1. (010)-oriented Cu1 Sc1 Sr1 Te3 surface in P2_1/m, 10.5 Å film: HSEsol CBM depth below vacuum 3.79 eV